formula & space group & method & result \\
\hline
NaGdSiS$_{4}$ & P2$_{1}$ & r2SCAN & number of electrons in occupied 5d states per Gd atom 1.7; number of electrons in occupied 4f states per Gd atom 7.1; DOS-weighted average of E − E$_{VBM}$ over occupied Gd 4f states -4.17 eV; number of electrons in occupied 3p states per Si atom 2.2; number of electrons in occupied 3p states per S atom 4.7; DOS-weighted average of E − E$_{VBM}$ over occupied S 3p states -1.86 eV \\
Ag3Sn & Pmm2 & r2SCAN & ρλ along the worst axis 12.0 ×10⁻¹⁶ Ω m² \\